(101)-oriented alpha-cristobalite SiO2 with 4.9 Q3 Si-OH surface sites per nm², loss peak (mostly the O-H stretch of weakly hydrogen-bonded OH bonded to Si; the lower in wavenumber of 2 such) in the infrared difference spectrum (after less before, reacting groups only, field normal to the surface, 20 cm-1 line width) of the step O-H* + SiMe3Cl → O-SiMe2Cl* + CH4, supercell cross-section 1.6 nm² | r²SCAN+rVV10 (remark: not checked against measurements; the product may have lower forms) | infrared intensity lost (per cell, as that of one line of the same height): 24 km/mol